DFT results

HfZrW4 (F-43m) | DFT-r2SCAN | volume: 18.3 Å³ per atom